{"formula": "the first intermediate in the aqueous cleavage of the Si-H bond of Si(GeH3)2(OH)-H (a cluster model of SiGe) by OH⁻", "case": "3 further explicit waters, etchant at 1 mol/L, associative path; at this point: adduct", "xc": "ωB97M-V/SMD//B3LYP-D4", "Si-H Wiberg bond order (bond to the leaving group)": 0.85, "intrinsic atomic orbital charge on the central Si [e]": 1.01, "intrinsic atomic orbital charge on the leaving H [e]": -0.20}
{"formula": "second transition state in the aqueous cleavage of the Si-H bond of Si(OSiH3)3-H (a cluster model of silicon's native oxide) by water (helped by HF)", "case": "3 further explicit waters, etchant at 1 mol/L, associative path; at this point: Si-H breaks and 2 H transfers", "xc": "ωB97M-V/SMD//B3LYP-D4", "Si-H Wiberg bond order (bond to the leaving group)": 0.38, "intrinsic atomic orbital charge on the central Si [e]": 1.77, "intrinsic atomic orbital charge on the leaving H [e]": -0.27}
{"formula": "intermediate in the aqueous oxidation of the Si-H bond of Si(OSiH3)3-H (a cluster model of silicon's native oxide) by peracetic acid with HF", "case": "3 further explicit waters, etchant at 1 mol/L, its parts already together, multistep oxidation; at this point: adduct", "xc": "ωB97M-V/SMD//B3LYP-D4", "Si-H Wiberg bond order (bond to the leaving group)": 0.80, "intrinsic atomic orbital charge on the central Si [e]": 1.61, "intrinsic atomic orbital charge on the leaving H [e]": -0.22}
{"formula": "the first transition state in the aqueous cleavage of the Si-H bond of SiH3-H by HF2⁻", "case": "3 further explicit waters, etchant at 1 mol/L, associative path; at this point: Si-F forms and 2 H transfers", "xc": "ωB97M-V/SMD//B3LYP-D4", "Si-H Wiberg bond order (bond to the leaving group)": 0.94, "intrinsic atomic orbital charge on the central Si [e]": 0.63, "intrinsic atomic orbital charge on the leaving H [e]": -0.18, "Si-F Wiberg bond order (forming bond)": 0.14}